ScZr₂N₂ (space group R3̄m, No. 166), (011̄5) slab; RPBE; RPBE adsorption energy of N: -2.45 eV